Simulation summary

Task: estimate the DFT-LDA result for AlBN$_{2}$ in P3m1.
Answer: mean atomic volume 8.0 Å^3/atom

Task: estimate the DFT-LDA result for AsBrGa$_{2}$ in R3m (remark: without LO-TO splitting).
Answer: highest-frequency Γ mode without LO–TO splitting 284 cm⁻¹

Q: What does DFT-LDA give for AlC$_{2}$LiO$_{6}$ in R$\bar{3}$?
A: The CBM effective mass is 1.06 m_0.

Q: What does WC give for Co$_{2}$Mo in P6$_{3}$/mmc (on the lattice of TaCo2)?
A: The calculated band gap is 0.00 eV.

Task: estimate the MS2 result for a two-dimensional structure of Sb$_{2}$Se$_{3}$ (-2% biaxial strain in its plane).
Answer: electron affinity χ 4.27 eV

Task: estimate the MEAM (force field) result for CoFe$_{5}$Ni$_{4}$ in P2/m (+0.5% biaxial strain in the (001) plane).
Answer: mean atomic volume 11.6 Å^3/atom

Task: estimate the r²SCAN result for a two-dimensional structure of BiGe$_{2}$Sb$_{3}$Te$_{8}$ (+0.75% biaxial strain in its plane).
Answer: calculated band gap 0.45 eV

Task: estimate the revPBE result for GeSbScTe$_{4}$ in Cccm.
Answer: E$_{form}$ -0.38 eV atom⁻¹